Calculated properties

Task: estimate the r2SCAN result for interstitial N next to interstitial N in wurtzite AlN [P63mc] (charge -2, Cs symmetry).
Answer: bond length N-N (the shortest at the defect) 1.521 Å, bond length N-N (the 2nd shortest at the defect) 1.541 Å and net spin moment 0 μB